When TaF₃Br in C2/m, no. 12 is calculated with r2SCAN+D3(BJ) (remark: doubtful), the hole effective mass (harmonic mean over directions) is 2.354 m0. We ran PBEsol on MnAl₂Sn in P6₃/mmc, no. 194 and found that its density of electronic states g(E) within roughly 0.2 eV on either side of the Fermi level is 0.680 states/eV per atom.